Computed values

[rev-vdW-DF2] hydroxylated α-cristobalite SiO₂(101) (single silanols, 4.9 OH/nm²), band of the Si-O stretch of OH bonded to Si (the higher in wavenumber of 2 such; one mode per cell) at the reacting site before the step Hf-O-H* + SiMe3(NMe2) → Hf-O-SiMe3* + HNMe2 (earlier: HfCl4 binds at O-H and loses Cl as HCl, then H2O replaces the grafted group's Cl with OH, releasing HCl (three times)), simulation cell of 1.6 nm²: bond length averaged over the stretching bonds = 1.630 Å